We ran r2SCAN on Ag2InSn intermetallic (P21/m, No. 11) and found that its formation energy is 0.07 eV/atom.